First-principles data

Within r2SCAN+rVV10, PaI3Cl (C2/m) is found to have a calculated minimum direct energy gap of 0.89 eV and a calculated band gap with SOC of 0.71 eV.

Within HSE06, YScCmSbO7 (Imma, orthorhombic) is found to have a calculated minimum direct energy gap of 4.52 eV and a calculated band gap with SOC of 3.91 eV.

Ag1 Br6 Ca2 Tl1 (R3, rhombohedral) was studied in r2SCAN+rVV10, where its calculated minimum direct energy gap equals 3.86 eV and its calculated band gap with SOC equals 3.54 eV.

Cl7 In2 Mg2 Tl1 (C2/m, monoclinic) was studied in r2SCAN+rVV10, where its calculated minimum direct energy gap equals 3.45 eV and its calculated band gap with SOC equals 3.32 eV.

Within HSE06, B4 F1 K1 O6 (Cc, monoclinic) is found to have a calculated minimum direct energy gap of 7.97 eV and a calculated band gap with SOC of 7.97 eV.

Within HSE06, Ba5 O9 Rh2 (P321, trigonal) is found to have a calculated minimum direct energy gap of 1.16 eV.

Within r2SCAN, Cs3Cm(PO4)2 (P-3m1, trigonal) is found to have a calculated minimum direct energy gap of 4.25 eV.

As2 Ba2 Cu1 (C2/m, monoclinic) was studied in HSE06, where its calculated minimum direct energy gap equals 0.38 eV, its calculated band gap with SOC equals 0.38 eV and its calculated direct band gap with SOC equals 0.38 eV.